Simulation summary

a free-standing (100) film of 6 cation layers cut from polar orthorhombic (Pca21) Hf0.5Zr0.5O2, polar axis c, Hf and Zr in alternate planes, 1×2 cell, bare, doped with 1 La for Hf and 1 interstitial H per 51 Å² cell, dopants in the outermost cation layer at the face with the lower vacuum level before doping; r²SCAN+rVV10 (remark: this method missed its lab check; the doped film is only metastable); segregation energy relative to the film center (negative if favorable) -2.632 eV per La
unsupported 6-cation-layer (100) slab cleaved from ferroelectric o-HfO₂ (Pca21), polar axis c, 1×2 cell, bare, doped with 1 La for Hf and 1 interstitial H per 51 Å² cell, dopants in the second cation layer; r²SCAN+rVV10 (remark: this method missed its lab check; includes a lasting rearrangement of the host; includes a move of the H to the surface; the doped film is only metastable with the dopants in the middle); segregation energy relative to the film center (negative if favorable) -0.447 eV per La
freestanding (1̄11)-oriented monoclinic ZrO₂ (P21/c) thin film with a thickness of 6 cation layers, bare, doped with 1 La for Zr and 1 interstitial H per 44 Å² cell, dopants in the second cation layer; r²SCAN on r²SCAN+rVV10 geometries (remark: the same calculation in r2SCAN+rVV10 missed its lab check); segregation energy relative to the film center (negative if favorable) -0.085 eV per La